Computed values

transition-state theory on RPBE//r2SCAN+rVV10 gives the reaction Si3H8(g) + H* → Si2H5* + SiH4(g) (exchange with a surface group; the molecule's Si atom gives one of its own H atoms to the leaving group, and takes the surface's) at a surface Si atom at a step's edge on hydrogen-terminated Si(001)-2×1 surface with SB steps in the non-rebonded configuration (4.73 nm² surface cell) (remark: not checked against measurements) a log₁₀ of the rate of crossing the barrier from the gas, per free site, in s⁻¹, at p = 1 Torr and T = 400 °C of -14.0, a log₁₀ of the rate of crossing the barrier from the gas, per free site, in s⁻¹, at p = 1 Torr and T = 600 °C of -10.4, a log₁₀ of the rate of crossing the barrier from the gas, per free site, in s⁻¹, at p = 1 Torr and T = 800 °C of -8.1 and a log₁₀ of the rate of crossing the barrier from the gas, per free site, in s⁻¹, at p = 1 Torr and T = 1000 °C of -6.5.

transition-state theory on ωB97M-V//r2SCAN+rVV10 with a CCSD(T) cluster correction predicts that the etch step (*O)2Si(OH)2 + FNO(g) → (*O)2SiF(OH) + OH(NO)(g) (FNO replacing OH) on α-quartz SiO2(0001) with 9.7 geminal silanols per nm² (1.44 nm² cell) (remark: r2SCAN+rVV10 missed its lab check on barriers; a lower path may exist) has a log10 of the rate per vacant site in s⁻¹ for barrier crossing from the gas phase, 1 Torr and 25 °C of -7.5, a log10 of the rate per vacant site in s⁻¹ for barrier crossing from the gas phase, 1 Torr and 250 °C of -4.1, a log10 of the rate per vacant site in s⁻¹ for barrier crossing from the gas phase, 1 Torr and 600 °C of -2.1, a log10 of the rate constant (s⁻¹) from the adsorbed state at 25 °C of -1.4, a log10 of the rate constant (s⁻¹) from the adsorbed state at 250 °C of 3.7 and a log10 of the rate constant (s⁻¹) from the adsorbed state at 600 °C of 6.4.